DFT-r2SCAN gives V2MoCo9 (space group R3m) an electric field gradient (EFG) V_zz at molybdenum nuclei of -1.85 ×10²¹ V/m², an asymmetry parameter η of the Mo EFG tensor of 0.00, a Mo NQCC (absolute value) of 0.987 MHz and a highest-frequency Mo NQR line of 0.296 MHz.